| Formula | Space group | System | Functional | Result |
|---|---|---|---|---|
| zinc indium selenide | P-42m | biaxial ε∥ = -2%, (001) plane | vdW-DF3-opt1 | E(ε) − E(0) 3.859 meV/atom; half-trace of the in-plane stress tensor (compression negative) -1.107 GPa |
| LaGaSe2 | P21/m | - | N12 | computed band-gap energy 1.30 eV |